Relaxed structures from a DFT study of Au on Y's site in YAl3N4 (Cm)

They can include metastable forms and reference structures, such as a clean host or a free molecule. Learned potentials proposed many of the starting structures, and made any amorphous part.

A periodic cell (Al27AuN36Y8, charge -2), relaxed in DD-RSH-CAM:
72
Lattice="0 -9.8123 0 9.1326 0 5.0285 -8.6343 -4.9061 5.0669" pbc="T T T"
N 0.139 -4.93 1.26
N 0.176 -8.253 1.364
N 0.25 -1.661 1.468
Al 1.827 -4.915 2.045
Al 1.842 -8.25 2.068
Al 1.926 -1.598 2.105
Al -1.289 -8.238 2.422
Al -1.295 -4.922 2.426
Al -1.297 -1.605 2.428
N 4.7 -8.151 3.439
N -1.205 -6.561 3.425
N 4.714 -4.91 3.439
N -1.193 -3.282 3.428
N 4.744 -1.643 3.432
N -1.206 -9.833 3.492
N 1.286 -4.914 3.931
N -4.628 -9.81 3.973
N 1.303 -8.192 3.98
N -4.644 -6.54 3.98
N -4.637 -3.274 3.981
N 1.351 -1.636 4.017
Al 6.326 -8.148 4.445
Al 6.402 -1.598 4.443
Al -5.523 -11.452 4.474
Al 0.419 -9.827 4.488
Al -5.523 -8.175 4.482
Al 0.399 -6.557 4.451
Al -5.612 -4.904 4.52
Al 6.341 -4.905 4.454
Al 0.416 -3.26 4.456
Y -2.704 -6.54 5.03
Y 3.206 -4.914 5.039
Y -2.696 -3.26 5.026
Y -8.609 -11.597 5.063
Y -2.71 -9.812 5.064
Y 3.219 -8.178 5.053
Y 3.283 -1.64 5.066
Au 8.703 -0.283 5.084
N -2.549 -4.897 6.343
N -2.569 -11.451 6.399
N 3.36 -9.809 6.395
N -2.557 -8.17 6.386
N 3.346 -6.541 6.385
N 3.358 -3.29 6.386
N -5.816 -11.453 6.514
N 0.102 -9.812 6.531
N -5.784 -8.188 6.532
N 6.012 -8.174 6.513
N 0.101 -6.538 6.5
N 6.024 -4.911 6.512
N 0.107 -3.26 6.497
N 6 -1.646 6.526
N -5.724 -4.91 6.579
Al -0.863 -11.45 7.146
Al 5.063 -9.812 7.133
Al -0.858 -8.17 7.14
Al 5.045 -6.54 7.137
Al -0.84 -4.884 7.13
Al 5.05 -3.284 7.141
Al -4.054 -11.45 7.506
Al 1.882 -9.818 7.514
Al -4.017 -8.177 7.52
Al 1.868 -6.504 7.546
Al -3.977 -4.899 7.524
Al 1.879 -3.307 7.53
N 2.016 -11.452 8.471
N 2.008 -8.184 8.485
N 1.996 -4.898 8.475
N -1.569 -14.636 8.867
N -1.419 -11.434 9.012
N -1.431 -8.193 8.995
Y 0.506 -8.073 10.089

A periodic cell (Al27AuN36Y8, charge +1, net moment 3 μB), relaxed in DD-RSH-CAM with forces of up to 0.14 eV/Å left:
72
Lattice="0 -9.8123 0 9.1326 0 5.0285 -8.6343 -4.9061 5.0669" pbc="T T T"
N 0.16 -4.921 1.242
N 0.17 -8.306 1.339
N 0.169 -1.535 1.336
Al 1.854 -4.919 2.03
Al 1.919 -8.24 2.055
Al 1.917 -1.598 2.054
Al -1.369 -8.247 2.417
Al -1.31 -4.921 2.374
Al -1.368 -1.595 2.417
N -1.236 -9.827 3.449
N 4.744 -8.199 3.424
N -1.179 -6.578 3.354
N 4.727 -4.922 3.403
N -1.181 -3.264 3.353
N 4.741 -1.644 3.424
N -4.636 -9.823 3.94
N 1.319 -8.2 3.907
N 1.3 -4.917 3.898
N 1.318 -1.636 3.905
N -4.614 -6.542 3.962
N -4.615 -3.295 3.963
Al -5.514 -11.465 4.446
Al 0.401 -9.825 4.435
Al -5.515 -8.184 4.447
Al 0.43 -6.564 4.391
Al 6.346 -4.919 4.427
Al 0.427 -3.272 4.39
Al 6.336 -8.149 4.453
Al -5.494 -4.919 4.519
Al 6.335 -1.687 4.452
Y 3.232 -8.182 5.022
Y -2.659 -6.551 5.011
Y 3.217 -4.925 5.007
Y -2.66 -3.291 5.012
Y 3.23 -1.656 5.024
Y -2.727 -9.828 5.053
N 3.347 -9.827 6.348
N -2.557 -11.483 6.364
N -2.558 -8.172 6.364
N 3.348 -6.54 6.376
N -2.514 -4.921 6.381
N 3.347 -3.303 6.374
N -5.819 -11.479 6.494
N 0.108 -9.825 6.483
N -5.82 -8.171 6.496
N 6.02 -8.193 6.472
N 0.123 -6.562 6.465
N -5.731 -4.919 6.528
N 6.026 -4.917 6.473
N 0.124 -3.276 6.464
N 6.021 -1.646 6.471
Al -0.855 -11.457 7.109
Al 5.041 -9.826 7.102
Al -0.856 -8.194 7.109
Al 5.059 -6.537 7.114
Al -0.792 -4.919 7.067
Al 5.057 -3.299 7.113
Al -4.021 -11.471 7.488
Al 1.877 -9.828 7.471
Al -4.021 -8.184 7.488
Al 1.857 -6.599 7.455
Al -3.991 -4.922 7.494
Al 1.857 -3.245 7.456
N 2 -11.46 8.456
N 2.001 -8.196 8.456
N 2.016 -4.922 8.451
N -1.427 -4.916 8.939
N -1.397 -11.457 8.988
N -1.398 -8.19 8.988
Au 0.486 -4.922 9.989
Y 0.526 -11.535 10.067
Y 0.527 -8.119 10.066

A periodic cell (Al27AuN36Y8, charge +1, net moment 3 μB), relaxed in HSE06 with forces of up to 0.11 eV/Å left:
72
Lattice="0 -9.8123 0 9.1326 0 5.0285 -8.6343 -4.9061 5.0669" pbc="T T T"
N 0.146 -4.905 1.268
N 0.153 -8.317 1.368
N 0.153 -1.497 1.365
Al 1.908 -8.228 2.084
Al 1.844 -4.903 2.057
Al 1.906 -1.582 2.086
Al -1.389 -11.394 2.447
Al -1.391 -8.232 2.446
Al -1.329 -4.904 2.4
N -1.195 -6.562 3.376
N 4.709 -4.907 3.427
N -1.197 -3.25 3.38
N -1.251 -9.812 3.48
N 4.732 -8.185 3.45
N 4.729 -1.628 3.454
N 1.305 -8.184 3.934
N 1.288 -4.904 3.924
N 1.301 -1.624 3.934
N -4.65 -9.809 3.967
N -4.63 -6.527 3.989
N -4.632 -3.28 3.988
Al 0.414 -6.548 4.423
Al 0.411 -3.262 4.423
Al -5.531 -11.45 4.479
Al 0.389 -9.81 4.466
Al -5.528 -8.169 4.48
Al 6.333 -8.147 4.48
Al -5.518 -4.905 4.537
Al 6.333 -4.905 4.455
Al 6.331 -1.662 4.483
Y -2.673 -6.536 5.038
Y 3.205 -4.91 5.038
Y -2.674 -3.277 5.04
Y -8.621 -11.528 5.073
Y -2.74 -9.814 5.081
Y 3.223 -8.167 5.052
Y -8.619 -8.094 5.072
Y 3.217 -1.645 5.054
N -2.571 -11.47 6.393
N 3.332 -9.813 6.381
N -2.57 -8.156 6.395
N 3.331 -6.527 6.406
N -2.523 -4.908 6.411
N 3.332 -3.289 6.409
N -5.837 -11.466 6.515
N 0.096 -9.81 6.507
N -5.836 -8.154 6.521
N 6.008 -8.176 6.494
N 0.109 -6.549 6.488
N 6.013 -4.906 6.493
N 0.109 -3.263 6.489
N 6.008 -1.632 6.497
N -5.741 -4.906 6.55
Al -0.864 -11.444 7.138
Al 5.032 -9.811 7.129
Al -0.864 -8.178 7.14
Al 5.046 -6.525 7.14
Al -0.8 -4.906 7.108
Al 5.048 -3.286 7.14
Al -4.039 -11.458 7.515
Al 1.855 -9.813 7.502
Al -4.039 -8.167 7.515
Al 1.837 -6.577 7.489
Al -4.004 -4.908 7.522
Al 1.835 -3.237 7.489
N 1.98 -11.446 8.485
N 1.982 -8.181 8.488
N 1.969 -4.907 8.489
N -1.408 -11.444 9.017
N -1.409 -8.176 9.019
N -1.406 -4.904 8.985
Au 0.509 -4.909 10.039

A periodic cell (Al27AuN36Y8, charge +1, net moment 3 μB), relaxed in DD-RSH-CAM with forces of up to 0.11 eV/Å left:
72
Lattice="0 -9.8123 0 9.1326 0 5.0285 -8.6343 -4.9061 5.0669" pbc="T T T"
Y 0.008 -3.146 0.028
N 0.132 -4.932 1.238
N 0.094 -8.261 1.385
N 0.122 -1.46 1.383
Al 1.841 -8.238 2.095
Al 1.82 -4.901 2.054
Al 1.861 -1.561 2.094
Al -1.328 -4.918 2.397
Al -1.376 -11.368 2.451
Al -1.389 -8.213 2.458
N -1.209 -6.543 3.407
N 4.727 -4.917 3.427
N -1.189 -3.251 3.364
N -1.262 -9.797 3.503
N 4.758 -8.182 3.456
N 4.724 -1.623 3.465
N 1.294 -4.907 3.924
N 1.302 -11.43 3.961
N -4.65 -9.817 3.994
N 1.304 -8.186 3.96
N -4.644 -6.542 3.975
N -4.617 -3.28 3.994
Al 0.401 -6.549 4.437
Al 0.411 -3.261 4.403
Al -5.449 -11.463 4.538
Al 0.38 -9.807 4.467
Al -5.541 -8.17 4.486
Al 6.36 -8.154 4.498
Al -5.541 -4.915 4.494
Al 6.354 -4.91 4.464
Al 6.331 -1.654 4.494
Y -8.533 -11.556 5.045
Y 3.236 -8.197 5.031
Y -2.696 -6.538 5.042
Y 3.223 -4.912 5.026
Y -2.647 -3.295 5.037
Y 3.219 -11.447 5.06
Y -2.733 -9.801 5.104
N -2.573 -11.479 6.394
N 3.317 -9.818 6.418
N -2.582 -8.148 6.411
N 3.34 -6.556 6.361
N -2.534 -4.914 6.411
N 3.336 -3.277 6.403
N -5.856 -11.47 6.505
N 0.076 -9.808 6.529
N -5.862 -8.153 6.529
N 5.99 -8.186 6.511
N 0.098 -6.556 6.493
N 6 -4.905 6.497
N 0.093 -3.274 6.483
N 5.992 -1.625 6.514
N -5.764 -4.896 6.56
Al -0.879 -11.455 7.143
Al 5.036 -6.538 7.129
Al -0.818 -4.925 7.127
Al 5.056 -3.277 7.145
Al 5.033 -9.813 7.154
Al -0.885 -8.162 7.156
Al 1.813 -3.352 7.423
Al -4.028 -11.469 7.525
Al 1.812 -9.733 7.461
Al -4.047 -8.162 7.527
Al 1.849 -6.576 7.464
Al -4.012 -4.903 7.519
N 2.07 -11.462 8.374
N 2.017 -4.938 8.384
N 1.97 -8.179 8.495
N -1.359 -11.449 9.035
N -1.412 -8.17 9.034
N -1.436 -4.91 8.982
Au 0.672 -4.842 9.988
